First-principles data

Crystal, Space group, Case, Functional, Remark, Local spin population from Voronoi analysis [electrons]
HZO, #7, "Sr-Mg pair (Sr_{Hf}–Mg_{Hf}), polar orthorhombic phase, Hf and Zr in alternate (001) planes, charge -1, spin 1/2, about C1 symmetry, nucleus: Sr with 7 O at 2.32 to 2.49 Å, part of the defect, 3.2 Å from the atom with the most spin", PBEsol on HSE06 geometries, this charge is never the stable one, 0.011